## ZnNiTe in No. 160
r2SCAN+rVV10 results
absorption of a small sphere in water (400 to 700 nm): 20 μm²/μm³
absorption of a small sphere in water (700 to 1350 nm): 7.6 μm²/μm³

## Nb$_4$AuC$_2$ in No. 63
DFT (r2SCAN) results
absorption of a small sphere in water (400 to 700 nm): 13 μm²/μm³
absorption of a small sphere in water (700 to 1350 nm): 4.2 μm²/μm³